At the HSE06 level, substitutional vanadium on the boron site in zinc-blende BN (charge -1, spin 3/2, about C3v symmetry, nucleus: N with 3 B at 1.50 to 1.51 Å and 1 V at 1.86 Å, 1.86 Å from the atom with the most spin, mean of 3 alike) shows a ¹⁴N HFC principal value Aii (lowest in magnitude) of -2.45 MHz, a ¹⁴N principal hyperfine coupling constant (middle by magnitude) of -3.00 MHz, a ¹⁴N HFC tensor principal value of greatest magnitude of -3.64 MHz and a core spin-polarisation contribution to the ¹⁴N Fermi contact term of 0.25 MHz.